First-principles data

ordered Mg0.5Zn0.5O (R-3m) was studied in LDA, where its cell volume per atom equals 9.2 Å^3/atom.
the barium magnesium tin oxide Ba3MgSn4O12 (Pmm2) was studied in rigid-ion Morse (force field) (remark: without LO-TO splitting), where its maximum zone-center phonon frequency (no LO-TO splitting) equals 846 1/cm.
Within PBE, Ca3F3P (Pm-3m) is found to have a harmonic average of the effective mass of holes over crystal directions of 0.481 m0.
Within PBEsol, the lithium tantalum cobalt oxide Li4TaCo3O8 (R-3m) (uniaxially strained by -3% along [0001]) is found to have a max. atomic spin moment m_s of 2.679 μB and a σ (uniaxial, tension positive) of -5.989 GPa.